Calculated properties

Within HSE06 on r2SCAN geometries, an O atom (bonded to 1 In, 1 Ga and 2 Zn; 2.61 Å from the defect) at an O vacancy holding one H (charge -1; as H on metal; the missing O was bonded to 2 Ga and 1 Zn; nearest metals Ga at 1.4 Å, Ga at 1.4 Å, Zn at 1.9 Å, Ga at 3.8 Å and In at 3.8 Å) in amorphous InGaZnO4 of low density (5.24 g/cm³) (remark: such values missed their lab check; a learned potential made the glass; metals trap two of the electrons, and in HSE06 such forms are almost never as stable as charge +1) is found to have a quadrupole coupling C_Q of ¹⁷O of 2.57 MHz.